DFT results

| Crystal | Method | log (base 10) of the selectivity factor for oxide |
|---|---|---|
| SiMe(C(F)(F)C(F)(F)F)F(NMe2), 100 °C | B3LYP-D3(BJ) energies with OrbMol vibrations in transition-state theory | 6.77 |
| Me2Ge(OMe)2 at 430 °C | B3LYP-D3(BJ) saddle energies with OrbMol vibrations in transition-state theory | 1.91 |